formula & space group & system & theory & remark & E$_f$ [eV] \\
\hline
KAlS$_2$ (potassium aluminum sulfide) & C2/c, #15 & neutral sulfur monovacancy, 32-atom cell, from the pure elements & vdW-DF2 & doubtful: it includes the strain energy of another functional's geometry & 3.43 \\